Calculated properties

| Formula | Case | Functional | Remark | Result |
|---|---|---|---|---|
| otherwise H-covered Si(001) with a (2×1) reconstruction | reaction Ge2H6(g) → GeH3* + GeH3* (dissociative adsorption; GeH3 goes to the Ge atom and GeH3 to the Si atom) at neighbouring atoms of two dimers in one row (bare Si and bare Ge), periodic surface cell, 2.36 nm² | RPBE//r²SCAN+rVV10 | not checked against measurements | E<sub>ads</sub> before reaction (negative = bound) -0.11 eV; energy of the product relative to the separated reactants -1.85 eV |
| a-SiO<sub>2</sub> (4.1 OH/nm²) | reaction O-H* + RuCp2 → O-Ru(C5H5)* + CpH (RuCp2 = bis(cyclopentadienyl)ruthenium) at a full inhibitor layer of butylphosphonic acid (bound by BuPO3H2 + OH* → PC4H10O3* + H2O; 3.4 per nm²), less one molecule per cell,, simulation cell cross-section 1.45 nm² | r²SCAN+rVV10 | an unconfirmed saddle; one patch of a glass that a learned potential made; the slab has a lower form | Bader charge of the reacting O atom at the transition state -1.56 e; Bader charge of the reacting H atom at the transition state 0.27 e; Bader charge of the reacting Ru atom at the transition state 0.79 e; Bader charge of the reacting C atom at the transition state -0.11 e |
| otherwise clean germanium(001)-2×1, strained by +1.5% in-plane | reaction SiH2* → SiH* + H* (decomposition of an adsorbed fragment; the group's H moves to a surface Ge atom that is two bonds from its site) bridging the two atoms of one dimer (Ge and Ge), periodic surface cell, 2.64 nm² | r²SCAN+rVV10 | - | ZPE correction to the barrier -0.11 eV; difference in zero-point energy between products and reactants (products minus reactants) -0.02 eV |
| hydroxylated (-111) surface of monoclinic HfO<sub>2</sub> with 2.3 terminal and 2.3 bridging OH groups per nm² | O atom (bonded to Ru, and to Hf of the surface; one of 2 alike) of intact adsorbed RuO4, coverage 0.76 × 10¹⁴ cm⁻² | r²SCAN ΔSCF on r²SCAN+rVV10 geometries | its lab check passed, but had no case like this; less sure, as electrons probably drifted into a level that the hole pulls down | O 1s XPS peak position on a binding-energy scale zeroed at the adsorbate-free surface's vacuum level and calibrated with one measured line 535.60 eV; O 1s relative binding energy (substrate line set to zero) 0.40 eV; final-state relaxation term in BE(O 1s) − BE(substrate O 1s) -0.84 eV |
| a stack of amorphous Al2O3 between W(110) electrodes | interface 1 | HSE06 hybrid DFT | one small model of the interface; this method failed its lab check | Φ<sub>Bn</sub> = E<sub>C</sub>(oxide) − E<sub>F</sub>(metal) 1.47 eV |
| AlH3(N(CH3)3) adsorbed on Al-terminated γ-TiAl(110) | - | RPBE//rev-vdW-DF2 | the same calculation in rev-vdW-DF2 missed its lab check | chemisorption or physisorption energy (negative if bound) -1.03 eV; formation energy taking Al(s), CH<sub>4</sub>(g), NH<sub>3</sub>(g) and H<sub>2</sub>(g) as the reference states 2.34 eV |
| gas-phase silyl group transfer between SnCl<sub>2</sub> and Si<sub>2</sub>H<sub>6</sub> producing Sn(SiH<sub>3</sub>)Cl and SiH<sub>3</sub>Cl | - | transition-state theory with Eckart tunneling on ωB97M-V//ωB97X-D3(BJ) | not checked against measurements | log10 per-collision reaction probability (HPL, 100 °C) -21.6; log10 per-collision reaction probability (HPL, 200 °C) -18.1; log10 per-collision reaction probability (HPL, 300 °C) -15.8; log10 per-collision reaction probability (HPL, 400 °C) -14.2 |
| oxygen vacancy (V_O) close to the interface between amorphous HfO<sub>2</sub> and amorphous In<sub>2</sub>O<sub>3</sub> | 0.6 Å into the amorphous In2O3 from interface 1, total charge +2, reaction: H in the O vacancy + H on a nearby anion → the vacancy + H2 | HSE06 + transition-state theory with a kT/h prefactor | one path at one site in one model; not checked against measurements | common logarithm of the zero-point-corrected back-reaction rate in s⁻¹ at 125 °C 10.5; common logarithm of the zero-point-corrected back-reaction rate in s⁻¹ at 400 °C 11.7 |
| dissociative electron attachment to gas-phase SnCl<sub>2</sub>(OH<sub>2</sub>) producing SnCl<sub>2</sub>⁻ and H<sub>2</sub>O | - | CCSD(T)//ωB97X-D3(BJ) | not checked against measurements | thermodynamic energy threshold E<sub>thr</sub> at 0 K -0.97 eV |
| AlHI<sub>2</sub>* → AlHI* + I* on Mo(110) | - | harmonic transition-state theory on rev-vdW-DF2 | this method missed its lab check on barriers; a bond is so stretched that an adsorbate may be little more than its pieces | 200 °C forward rate constant, log10(k/s⁻¹) 10.5; 300 °C forward rate constant, log10(k/s⁻¹) 10.8; 400 °C forward rate constant, log10(k/s⁻¹) 11.0 |
| Co at the Σ13 (320)[001] symmetric tilt grain boundary in fcc Cu | substituting for Cu, 1.45 solute atoms per nm² | LDA + Landauer transport | the same calculation in r2SCAN missed its lab check on pure metals' clean boundaries; the solute hardly binds there; the solute's site lies off the boundary plane; the functionals differ widely on the added resistance; what a magnetic solute adds depends strongly on the functional; may not be converged | spin-up RA product 0.257 fΩ m²; RA_↓ 0.724 fΩ m² |
| amorphous InGaZnO<sub>4</sub> | Zn atom (bonded to 4 O; 3.65 Å from the defect) at an O vacancy holding one H (charge +1; as H on metal; the missing O was bonded to 1 Ga and 2 Zn; nearest metals Zn at 1.9 Å, Zn at 2.1 Å, Ga at 2.1 Å, Zn at 2.8 Å and In at 3.3 Å) | r2SCAN meta-GGA | such values missed their lab check; a learned potential made the glass; includes a lasting rearrangement of the glass | C_Q(⁶⁷Zn) -24.1 MHz; η<sub>Q</sub> 0.43 |